Calculated properties

With B2GP-PLYP-D3(BJ)//ωB97X-D3(BJ), we obtain for gaseous FeF2(CO)2⁻ (quartet, anion of: dicarbonyldifluoroiron) (remark: a ground state's spin is unsure) a doublet-state electronic energy with respect to the quartet state of 0.34 eV.